a Si dangling bond (backed by three Si) near the interface of HfO2 on Si(001), 0.6 Å into the Si from interface 1, the upper (001) face of Si against HfO2 by TASK (remark: one site in one model; a nearby site is lower; a lower state of another sort isn't counted; the same calculation in HSE06 failed its lab check) -> spacing of the (q/q−1) and (q+1/q) charge transition levels, U_eff = ε(q/q−1) − ε(q+1/q), at q = 0 0.94 eV
gas-phase dissociative electron attachment e⁻ + AlH2Et → AlHEt + H⁻ by B2GP-PLYP-D3(BJ)//ωB97X-D3(BJ) (remark: not checked against measurements) -> E$_{th}$ (thermochemical, 0 K) 3.00 eV
a-In–Ga–Zn–O with cation ratio In:Ga:Zn = 10:1:1, In atom (bonded to 6 O; 3.71 Å from the defect) at an O vacancy (charge +2; the missing O was bonded to 3 In; nearest metals In at 2.1 Å, In at 2.3 Å, In at 2.5 Å, In at 2.9 Å and In at 3.4 Å) by LAK on r²SCAN geometries (remark: such values missed their lab check, which had only other elements; a learned potential made the glass) -> QCC C_Q for In-115 136 MHz
one added water molecule (whole or as two hydroxyls) in amorphous In-Zn oxide (In:Zn = 5:1), at a site beside a void where it rests at charge 0 as two hydroxyls, with O bonded to In at 2.17 Å, In at 2.30 Å, In at 2.34 Å, and O bonded to In at 2.17 Å, In at 2.32 Å, In at 2.58 Å, Fermi level at the conduction band minimum, against water vapour by HSE06 (relaxed in HSE06) (remark: a learned potential made the glass; not checked against measurements, and a related check on crystals missed; without dispersion; one site in one model) -> defect formation energy, q = 0 -0.95 eV
amorphous In-Ga oxide (In:Ga = 2:1), Ga atom (bonded to 5 O at 1.83 to 2.03 Å), defect-free, quenched sample 1 by r²SCAN (remark: such values missed their lab check; a learned potential made the glass) -> C_Q(⁷¹Ga) 6.2 MHz, EFG asymmetry parameter η 0.88
cubic cobalt monosilicide (CoSi) (P2$_1$3), freestanding 1.75-nm-thick (100)-oriented thin film, 32 atomic layers, both surfaces Co/Si-terminated and cleaved 0.87 Å above the next Co/Si layer by PBEsol + non-self-consistent spin-orbit coupling on rescaled r²SCAN geometries (remark: functionals differ widely on its moments) -> electronic density of states at the Fermi energy, N(E$_F$) 0.460 states/(eV atom)
electron-impact fragmentation of TiH$_3$Cl gas into a rearranged TiH$_2$Cl⁺ cation and the atomic anion H⁻ by CCSD(T)//ωB97X-D3(BJ) (remark: not checked against measurements) -> E$_{th}$ (thermochemical, 0 K) 9.24 eV
monoclinic hafnium oxide (P2$_1$/c), Ti$_{\mathrm{Hf}}$, charge -1, spin 1/2, about C1 symmetry, nucleus: Ti with 7 O at 2.03 to 2.32 Å, part of the defect and with the most spin by PBEsol on HSE06 geometries (remark: not checked against measurements) -> quadrupole coupling constant eQV_zz/h for titanium-47 55.8 MHz
gas-phase silylation reaction SiF$_4$ + SiH$_4$ → SiH$_3$SiF$_3$ + HF by transition-state theory with Eckart tunneling on PBE0-D3(BJ)//ωB97X-D3(BJ) (remark: not checked against measurements) -> common logarithm of the high-pressure limiting rate coefficient in cm³ molecule⁻¹ s⁻¹ at 100 °C -49.8, common logarithm of the high-pressure limiting rate coefficient in cm³ molecule⁻¹ s⁻¹ at 200 °C -41.9, common logarithm of the high-pressure limiting rate coefficient in cm³ molecule⁻¹ s⁻¹ at 300 °C -36.7, common logarithm of the high-pressure limiting rate coefficient in cm³ molecule⁻¹ s⁻¹ at 400 °C -32.9
gaseous CaF2, name: calcium difluoride by PBE0-D3(BJ)//ωB97X-D3(BJ) (remark: not checked against measurements) -> vertical ionization potential 11.42 eV, adiabatic ionization potential 10.73 eV, vertical electron affinity (VEA) 0.64 eV, EA_ad 0.82 eV, vertical detachment energy of the anion 0.99 eV
Rh(211) with an adlayer of C atoms, A = 1.07 nm² by optB88-vdW//rev-vdW-DF2 (remark: a forced packing, past saturation) -> mean formation energy per adsorbate at 16.9 per nm², against CH$_4$(g) and H$_2$(g) 3.01 eV
hydroxylated wurtzite ZnO(0001) with 5.6×10¹⁴ cm⁻² bridging OH groups, reaction O-H* + Sn(NMe2)4 → O-Sn(NMe2)3* + HNMe2 (first ligand exchange), surface supercell of 1.08 nm² by rev-vdW-DF2//r²SCAN+rVV10 (remark: r2SCAN+rVV10 missed its lab check on barriers; the polar slab has an unscreened field) -> E$_a$ from the adsorbed state 0.19 eV, relative energy of the transition state (zero = separated reactants) -1.74 eV, activation energy of the reverse reaction starting from the adsorbed products 0.47 eV, ΔE‡_overall, largest rise from any state to a subsequent one, desorption step included 0.67 eV
loss of one H atom from adsorbed CH$_3$NHCH$_2$ to the Co(0001) surface, leaving CH$_3$NHCH* and H* by harmonic transition-state theory on r²SCAN+rVV10//rev-vdW-DF2 (remark: the same calculation in rev-vdW-DF2 missed its lab check on barriers) -> log10 of the forward rate constant in s⁻¹ at 200 °C 7.8, log10 of the forward rate constant in s⁻¹ at 300 °C 8.8, log10 of the forward rate constant in s⁻¹ at 400 °C 9.4, log10 of the reverse rate coefficient in s⁻¹ per surface site at 300 °C, for unit coverages of the reacting species 7.4
neutral He atom interacting with a neutral Zr atom in vacuum, pair energy minus the sum of the isolated-atom energies, lowest state found by scalar-relativistic PBE0 (remark: not checked against measurements) -> energy relative to the separated atoms at R = 0.07 Å 9536.6 eV, energy relative to the separated atoms at R = 0.1 Å 5579.1 eV, energy relative to the separated atoms at R = 0.125 Å 3869.5 eV, energy relative to the separated atoms at R = 0.15 Å 2804.9 eV, energy relative to the separated atoms at R = 0.2 Å 1626.2 eV, energy relative to the separated atoms at R = 0.25 Å 1046.9 eV
neutral Sr atom interacting with a neutral Hg atom in vacuum, most stable electronic state found, plus sign indicates excess positive charge on the Hg side by scalar-relativistic r²SCAN -> dipole moment at R = 1.4 Å -7.64 D, dipole moment at R = 1.5 Å -8.00 D, dipole moment at R = 1.6 Å -8.31 D, dipole moment at R = 1.8 Å -1.80 D, dipole moment at R = 2 Å -2.00 D, dipole moment at R = 2.2 Å -2.23 D
OH-terminated amorphous Ta$_2$O$_5$ (4.7 OH nm⁻²), inhibitor layer of 3-hexyne (bound by hexyne + H* → C6H11*), supercell area of 1.27 nm² by r²SCAN+rVV10 (remark: this method missed its lab check on layers' densities and losses; one patch of a glass that a learned potential made; the slab has a lower form; this layer may not form) -> saturation uptake per unit area, until sites run out or further molecules gain over 0.6 eV less than the first 3.1 molecules per nm²
amorphous In-Zn oxide (In:Zn = 1:1), O atom (bonded to 3 In and 1 Zn; 2.48 Å from the defect) at an O vacancy holding two H (charge 0; as two H on metals; the missing O was bonded to 4 In; nearest metals In at 2.1 Å, In at 2.1 Å, In at 2.3 Å, In at 2.5 Å and In at 3.5 Å) by LAK on r²SCAN geometries (remark: such values missed their lab check; a learned potential made the glass; includes a lasting rearrangement of the glass) -> NQCC C_Q for ¹⁷O 1.64 MHz
rutile TiO$_2$/SnO$_2$ (110) superlattice, period: 2 + 1 cation planes, stress: 0, space group: P2/m, axes: ideal rutile, a ≤ b by DFT-LDA (remark: not checked against measurements; the rutile cell can't hold a distortion that may lower it) -> a 4.626 Å, unit cell parameter b 4.637 Å, unit-cell dimension c 3.013 Å, V per formula unit 32.31 Å3, largest deviation of α, β or γ from 90° 0.8 degrees
Ba-substituted polar orthorhombic HfO$_2$ with Ba on 9.38% of cation sites and 4.69% of the O sites vacant to compensate it, zero external stress, one Hf$_{29}$Ba$_3$O$_{61}$ SQS supercell, one domain, index 1 for the long axis and 3 for the polar axis, pointing along P relative to fluorite by r²SCAN+rVV10 (remark: not checked against measurements; a more distorted form of the stress-free polar phase is lower) -> elastic stiffness coefficient c11 (Voigt notation) 323 GPa, elastic stiffness coefficient c22 (Voigt notation) 311 GPa, elastic stiffness coefficient c33 (Voigt notation) 308 GPa, elastic stiffness coefficient c23 (Voigt notation) 101 GPa, elastic stiffness coefficient c13 (Voigt notation) 99 GPa, elastic stiffness coefficient c12 (Voigt notation) 122 GPa
dissociation step *AlH$_2$(CH$_2$CHCH$_2$) → *AlH$_2$ + *CH$_2$CHCH$_2$ on the (110) facet of RhAl terminated by both Al and Rh by r²SCAN+rVV10//rev-vdW-DF2 (remark: the same calculation in rev-vdW-DF2 missed its lab check) -> transition-state energy relative to the adsorbed reactant 0.35 eV, TS energy vs. gas-phase reactant -3.30 eV
amorphous Al2O3 with 7.2 OH per nm², tricarbonyl(trimethylenemethane)ruthenium adsorbed on a full inhibitor layer of (dimethylamino)trimethylsilane (bound by SiMe3(NMe2) + H* → SiC3H9* + C2H7N; 2.7 per nm²), less one molecule per cell,, 1.11 nm² cell by rev-vdW-DF2//r²SCAN+rVV10 (remark: not checked against measurements; one patch of a glass that a learned potential made; the slab has a lower form) -> energy of molecular adsorption, with negative values meaning bound -0.59 eV
cubic tungsten (W) (Im-3m), relaxed [111] tensile loading at a fixed hydrostatic pressure of 8 GPa, with the pressurized crystal as the stress and strain reference by r²SCAN -> transverse strain perpendicular to the loading direction and to [1-10] at 15% tensile strain -4.0 %, transverse strain perpendicular to the loading direction and to [1-10] at 17.5% tensile strain -4.5 %, transverse strain perpendicular to the loading direction and to [1-10] at 20% tensile strain -5.0 %, transverse strain perpendicular to the loading direction and to [1-10] at 22.5% tensile strain -5.5 %, transverse strain perpendicular to the loading direction and to [1-10] at 25% tensile strain -6.0 %, transverse strain perpendicular to the loading direction and to [1-10] at 27.5% tensile strain -6.6 %
Si-terminated PtSi(011) with one Pt atom 1.0 Å below the surface replaced by Al, aluminum atom shifts off its nominal site on relaxing, crystal axes b < a < c by RPBE on rescaled rev-vdW-DF2 geometries (remark: the same calculation in rev-vdW-DF2 missed its lab check on pure metals) -> Al_Pt defect formation energy with chemical potentials from solid Al and solid Pt 1.41 eV, segregation energy relative to the equivalent site 4.0 Å below the surface (negative if this site is favored) -0.40 eV
short-circuited W(110)/Hf$_{0.5}$Zr$_{0.5}$O$_2$(001)/W(110) capacitor with a polar Pca2_1 film, 8 cation planes thick, ordered alloy, bcc W strained to fit the film, abrupt single-domain model, polarization counted from cubic fluorite, with La in place of all the outermost cations and 1/2 O removed for each outermost cation at its top interface, polarized toward the top interface, planes counted from the interface that the polarization points away from by r²SCAN+rVV10 (remark: not checked against measurements) -> g(E$_F$) for cation layer 7 0.0076 per eV per cation, g(E$_F$) for cation layer 8 0.15 per eV per cation
La2O3 (P-3m1), A-type structure, in shear on (0001) along [-12-10], other stresses relaxed by r²SCAN (remark: not checked against measurements; another distortion may set in much earlier; the structure may change to another form before the highest stress; the functionals may not fail in the same way; the indices depend on the axes' setting, which may be turned 180° about c from the usual one) -> critical engineering shear strain at the stress peak 45.5 %
In_ad on free-standing ML InSe by rev-vdW-DF2 (remark: depends on the cell's size; not checked against measurements) -> binding energy of the free neutral atom to the sheet (positive if bound) 1.73 eV
unsupported 5-cation-layer (111) slab cleaved from ferroelectric o-Hf$_{0.5}$Zr$_{0.5}$O$_2$ (Pca21), c is the polar axis, cation planes alternate between Hf and Zr, per 1×2 cell of 91 Å²: 3 × F⁻ addition on the positive surface, 3 × O-to-F exchange on the negative surface by LDA on r²SCAN+rVV10 geometries (remark: not checked against measurements; includes the effect of the field from its faces' net charge) -> slab excess energy over the bulk crystal and isolated HF and H$_2$O at 0 K, divided by the combined area of both faces 0.791 J m-2, E$_{form}$ referenced to monoclinic P21/c bulk and free molecular HF and H$_2$O at 0 K 267.5 meV per cation, total-energy change from the pristine slab per charge pair introduced at the surfaces, with HF as reactant and H$_2$O as product (negative = exothermic) -3.018 eV
fluorine incorporated in place of oxygen in an amorphous In-Zn-O network (In-to-Zn ratio of 1 to 2), O site with nearest neighbors before doping at 1.92, 1.99, 2.08 Å (Zn) and 2.10 Å (In), E$_C$ − E$_F$ = 0, energies referred to ½F$_2$ and ½O$_2$ by HSE (remark: a learned potential made the glass; not checked against measurements; one site in one model) -> defect formation energy, q = -1 0.93 eV
indium gallium oxide (amorphous, 3 In per 1 Ga), In atom (bonded to 6 O; 3.62 Å from the defect) at an O vacancy holding one H (charge -1; as H on metal; the missing O was bonded to 3 In and 1 Ga; nearest metals Ga at 1.3 Å, In at 1.7 Å, In at 2.6 Å, In at 2.6 Å and In at 3.7 Å) by r²SCAN (remark: such values missed their lab check, which had only other elements; a learned potential made the glass; metals trap two of the electrons, and in HSE06 such forms are almost never as stable as charge +1) -> QCC C_Q for In-115 -121 MHz, EFG asymmetry parameter η 0.21
MoP (P-6m2), free-standing 0.8 nm thick (0001) film, 5 atomic layers, both faces Mo-terminated, with 5.5 O atoms/nm² adsorbed in an ordered layer on the top face, 300 K, current along [1-100] by RPBE on rescaled r²SCAN geometries (remark: not checked against measurements) -> ballistic conductance normalised to width 6.59 G₀/nm, ballistic conductance per unit area 0.638 ×10¹⁵ S/m², ballistic G/A as a fraction of the bulk value 1.07, fraction of bulk conductivity at the same constant scattering time 0.479
antipolar orthorhombic (Pbca) ZrO2 with Si on 6.25% of the cation sites, clamped to the polar phase's (111) plane at -1% biaxial strain, in its own lowest orientation, one quasi-random Zr30Si2O64 cell by r²SCAN+rVV10 -> volume per cation site 33.07 Å3, mean of the two in-plane normal stresses (positive in tension) -1.5 GPa
F(ads) on Ir(111) predosed with C to 3.9 atoms per nm², A = 1.03 nm² by rev-vdW-DF2 (remark: the search may have missed a lower arrangement of the layer) -> d(F_ads–Ir_surf), shortest 1.95 Å